HISS+SOC run on WB4 (Immm) finished: DOS within ~0.2 eV of E_F = 0.056 states/eV per atom
rev-vdW-DF2 run on B19 TiPd (Pmma), -0.5% uniaxial strain along [001] finished: DOS within ~0.2 eV of E_F = 1.176 states/eV per atom, mean Fermi speed = 2.962 10⁵ m/s